At the DFT-r2SCAN level, Mg<sub>3</sub>YLu<sub>2</sub>Pd<sub>2</sub>Au (Amm2) shows a volume of 21 Å³ per atom.

At the DFT-PBEsol level, RbInI<sub>4</sub>O<sub>12</sub> (C2) shows an energy of formation of -0.8 eV per atom.